First-principles data

At the r²SCAN level, neutral magnesium on the silicon site in Cu2LaMgSi2 (space group C2/m) (24-atom cell) shows a mean radial displacement of the defect's first coordination shell (positive outward) of 0.145 angstrom and a greatest distance moved by any host atom of 0.174 angstrom.
At the PBEsol level, a neutral W vacancy in WFeIr2 (space group P4/mmm) (32-atom cell) shows a mean radial displacement of the defect's first coordination shell (positive outward) of -0.014 angstrom and a greatest distance moved by any host atom of 0.092 angstrom.
At the r²SCAN level, a neutral vacant niobium site in TiNbCSn (space group P-3m1) (32-atom cell) shows a mean radial displacement of the defect's first coordination shell (positive outward) of -0.020 angstrom and a greatest distance moved by any host atom of 0.139 angstrom.
According to r²SCAN, a neutral vacant scandium site in AlAu4Sc2Mg (space group R-3m) (32-atom cell) has a mean radial displacement of the defect's first coordination shell (positive outward) of -0.057 angstrom and a greatest distance moved by any host atom of 0.455 angstrom.
According to r²SCAN, a neutral Ru vacancy in RuIr6Ga (space group P4/mmm) (32-atom cell) has a mean radial displacement of the defect's first coordination shell (positive outward) of -0.020 angstrom and a greatest distance moved by any host atom of 0.048 angstrom.
According to r²SCAN, a neutral vacant gallium site in Ga3Co3Ge (space group R-3m) (28-atom cell) has a mean radial displacement of the defect's first coordination shell (positive outward) of 0.036 angstrom and a greatest distance moved by any host atom of 0.126 angstrom.
At the r²SCAN level, a neutral Y-on-Al antisite in Y3MnAl3Ge2 (space group P-62m) (27-atom cell) (remark: not the ground state) shows a mean radial displacement of the defect's first coordination shell (positive outward) of 0.102 angstrom and a greatest distance moved by any host atom of 0.151 angstrom.
According to r²SCAN, a neutral Rh vacancy in YRhBC (space group P4/nmm) (32-atom cell) has a mean radial displacement of the defect's first coordination shell (positive outward) of 0.146 angstrom and a greatest distance moved by any host atom of 0.232 angstrom.
According to r²SCAN, a neutral vacant indium site (site 2 of 4) in In6P2As3Sb (space group Pmm2) (24-atom cell) has a mean radial displacement of the defect's first coordination shell (positive outward) of -0.170 angstrom and a greatest distance moved by any host atom of 0.200 angstrom.
At the r²SCAN level, a neutral vacant silver site (next to 12 Ag) in Ag7Rh (space group Fm-3m) (32-atom cell) shows a mean radial displacement of the defect's first coordination shell (positive outward) of -0.036 angstrom and a greatest distance moved by any host atom of 0.036 angstrom.
According to r²SCAN, neutral palladium on the hafnium site in In3Pd4Hf (space group I4/mmm) (32-atom cell) has a mean radial displacement of the defect's first coordination shell (positive outward) of 0.081 angstrom and a greatest distance moved by any host atom of 0.160 angstrom.
At the r²SCAN level, a neutral vacant zinc site in ZnZrY (space group Cmcm) (36-atom cell) shows a mean radial displacement of the defect's first coordination shell (positive outward) of 0.001 angstrom and a greatest distance moved by any host atom of 0.148 angstrom.
At the HSE06 level, a neutral vacant tellurium site (site 1 of 4) in Cd6MgSe3Te4 (space group R3m) (42-atom cell) shows a mean radial displacement of the defect's first coordination shell (positive outward) of -0.384 angstrom and a greatest distance moved by any host atom of 0.835 angstrom.
According to r²SCAN, neutral tantalum on the hafnium site in Ta5HfC6 (space group P-3m1) (48-atom cell) has a mean radial displacement of the defect's first coordination shell (positive outward) of -0.036 angstrom and a greatest distance moved by any host atom of 0.037 angstrom.
At the r²SCAN level, a neutral vacant niobium site in Mo2NbTi (space group Fm-3m) (32-atom cell) shows a mean radial displacement of the defect's first coordination shell (positive outward) of -0.187 angstrom and a greatest distance moved by any host atom of 0.187 angstrom.
According to PBEsol, a neutral vacant sulfur site in Ga3S4 (space group I41/amd) (28-atom cell) has a mean radial displacement of the defect's first coordination shell (positive outward) of -0.359 angstrom and a greatest distance moved by any host atom of 1.194 angstrom.
According to r²SCAN+D3(BJ), a neutral vacant sulfur site (site 2 of 8) in Sn3Ti2S8Se2 (space group P3m1) (45-atom cell) has a mean radial displacement of the defect's first coordination shell (positive outward) of 0.023 angstrom and a greatest distance moved by any host atom of 0.680 angstrom.
At the r²SCAN+rVV10 level, neutral lead on the bismuth site in Bi2PbPo4 (space group R-3m) (28-atom cell) shows a mean radial displacement of the defect's first coordination shell (positive outward) of 0.041 angstrom and a greatest distance moved by any host atom of 0.050 angstrom.
According to HSE06, neutral scandium on the indium site (site 2 of 2) in Al4In3ScN8 (space group C2) (32-atom cell) has a mean radial displacement of the defect's first coordination shell (positive outward) of -0.054 angstrom and a greatest distance moved by any host atom of 0.057 angstrom.
According to r²SCAN, a neutral vacant mercury site in HgBeS2 (space group R3m) (28-atom cell) has a mean radial displacement of the defect's first coordination shell (positive outward) of -0.245 angstrom and a greatest distance moved by any host atom of 0.361 angstrom.
At the r²SCAN level, neutral indium on the antimony site in AlIn3As3Sb (space group Pm) (32-atom cell) shows a mean radial displacement of the defect's first coordination shell (positive outward) of -0.035 angstrom and a greatest distance moved by any host atom of 0.388 angstrom.
According to r²SCAN, a neutral Mg vacancy (site 1 of 3) in Mg3Cd3Se4Te2 (space group P1) (24-atom cell) has a mean radial displacement of the defect's first coordination shell (positive outward) of -0.099 angstrom and a greatest distance moved by any host atom of 0.235 angstrom.
At the r²SCAN level, a neutral Sn vacancy in SnGe6Si (space group R3) (32-atom cell) shows a mean radial displacement of the defect's first coordination shell (positive outward) of -0.190 angstrom and a greatest distance moved by any host atom of 0.519 angstrom.
According to r²SCAN, neutral germanium on the silicon site (site 6 of 8) in SnGeSi8 (space group P1) (30-atom cell) has a mean radial displacement of the defect's first coordination shell (positive outward) of 0.035 angstrom and a greatest distance moved by any host atom of 0.037 angstrom.